Simulation summary

1. orthorhombic IrAgF7 (space group Imma): GGA-PBE density 4.06 g/cm³, energy above competing phases 6 meV/atom, cohesive energy 3.40 eV/atom, states at Fermi level 0.69 per eV per atom
2. tetragonal Ru2EuSi2 (space group I4/mmm): r²SCAN density 7.84 g/cm³, energy above competing phases -118 meV/atom, cohesive energy 5.64 eV/atom, states at Fermi level 0.66 per eV per atom
3. tetragonal AgTlTe2 (space group I-4m2): GGA-PBE density 7.01 g/cm³, energy above competing phases 59 meV/atom, cohesive energy 2.44 eV/atom, states at Fermi level 0.13 per eV per atom
4. BaAu4Ga4 (space group P4/mbm), no spin: r²SCAN density 10.23 g/cm³, cohesive energy 3.46 eV/atom, states at Fermi level 0.247 per eV per atom
5. Cu3FeF6 (space group P-31m): r2SCAN+U net moment 0.0 μB/atom
6. trigonal barium aluminosilicate (BaAl2Si2O8) (space group P-3): r²SCAN density 3.28 g/cm³, energy above competing phases -47 meV/atom, cohesive energy 6.45 eV/atom; vs experiment: BaAl2Si2O8 (celsian, C2/c): density 3.4 g/cm³ (specific gravity)
7. BaAl2Se4 (space group I422): HSEsol volume 28 Å³/atom
8. PbF4 (space group P6222): r²SCAN calculated band gap 1.2 eV
9. monoclinic lithium manganese(III) oxide (LiMnO2) (space group P2_1/c), element: Mn: PBEsol+U+V mean U by linear response 6.92 eV, mean V to the ligands by linear response 0.98 eV, d share of the valence-band top by PBEsol+U+V 26 %
10. Cu2ZnCl4 (space group I-4): r2SCAN+rVV10 density 3.83 g/cm³, energy above competing phases 28 meV/atom, cohesive energy 3.12 eV/atom
11. monoclinic MgF2·4H2O (space group P2_1/c): r2SCAN+D3 energy of formation -1.6 eV/atom
12. scheelite-type SrMoO4 (space group I41/a): GGA-PBE density 4.52 g/cm³, energy above competing phases -331 meV/atom, cohesive energy 5.98 eV/atom; vs experiment: density 4.662 g/cm³ (298 K)
13. monoclinic FeNiF6 (space group P2_1/c): r2SCAN+U fit to orders Curie-Weiss temperature by the fit to orders -294 K
14. tetragonal lithium strontium germanate (Li2SrGeO4) (space group I-42m): r²SCAN density 4.22 g/cm³, energy above competing phases 6 meV/atom, cohesive energy 4.96 eV/atom
15. KPt3PbS2 (space group R-3m): r2SCAN+rVV10 net moment 0.0 μB/atom
16. ilmenite-type manganese metastannate: DFT (HSE06) band gap of the HSE06 run from which G0W0 starts 2.45 eV
17. In6RuO12 (space group R-3): r²SCAN (remark: the magnetic order is undecided) largest atomic moment 1.05 μB, magnetisation 0.10 T, lead of parallel spins over the best other order 2 meV per magnetic atom
18. LiNbTeO6 (space group R3): r²SCAN density 5.26 g/cm³, energy above competing phases -13 meV/atom, cohesive energy 5.03 eV/atom
19. cubic Ru4SrSb12 (space group Im-3): r²SCAN density 7.92 g/cm³, energy above competing phases -17 meV/atom, cohesive energy 3.75 eV/atom, states at Fermi level 0.43 per eV per atom
20. MnGa2 (space group C2/m): r2SCAN+rVV10 density 6.91 g/cm³, cohesive energy 3.27 eV/atom, states at Fermi level 0.346 per eV per atom
21. trigonal Ni2NaS2 (space group P-3m1): r²SCAN largest atomic moment 0.74 μB, magnetisation 0.00 T, size of the spin polarisation at Fermi level 0.0 %, lead of parallel spins over the best other order -8 meV per magnetic atom
22. Ba2Ni3F12 (space group P-1): r2SCAN+U density 4.73 g/cm³, energy above competing phases 17 meV/atom
23. rhombohedral WCr2Ra3O9 (space group R-3m): r2SCAN+U+rVV10 calculated band gap 2.1 eV
24. rhombohedral lithium manganese oxide (LiMn2O4) (space group R-3m): r2SCAN+U net moment 0.3 μB/atom
25. Ba2SbCl (space group Pnma): DD-r2SCANH with spin-orbit coupling excess of the least direct gap over the band gap by DD-r2SCANH 0.00 eV
26. orthorhombic ReWB4 (space group Pmm2): r²SCAN density 12.28 g/cm³, energy above competing phases 39 meV/atom, cohesive energy 7.08 eV/atom, states at Fermi level 0.28 per eV per atom
27. hexagonal Nb3NiS6 (space group P6_322): GGA-PBE energy of formation -1.0 eV/atom
28. trigonal Ta2BS2 (space group P-3m1): r²SCAN energy of formation -1.1 eV/atom
29. rhombohedral MnNiSr2O6 (space group R-3m): r²SCAN density 5.60 g/cm³, energy above competing phases 54 meV/atom, cohesive energy 5.09 eV/atom
30. monoclinic tungsten diselenide (WSe2) (space group C2/m): HSE06 calculated band gap 0.0 eV; vs experiment: WSe2 (layer-type, P63/mmc): band gap 1.2 eV
31. BaReO2N (space group P4/mmm), no spin: r²SCAN volume 13 Å³/atom
32. tetragonal calcium tetraboride (CaB4) (space group P4/mbm): GGA-PBE volume 10 Å³/atom